Calculated properties

At the HSE06 level, a Ge–Y defect pair (Ge_{Al}–Y_{Al}) in w-aluminium nitride (charge 0, spin 1/2, about C1 symmetry, nucleus: Al with 4 N at 1.87 to 1.89 Å, 3.17 Å from the atom with the most spin) (remark: this charge is never the stable one; the isotropic part lacks core polarization) shows a principal ²⁷Al hyperfine value (smallest in size) of 26.6 MHz, a principal ²⁷Al hyperfine value (middle in size) of 26.8 MHz and a principal ²⁷Al hyperfine value (largest in size) of 33.5 MHz.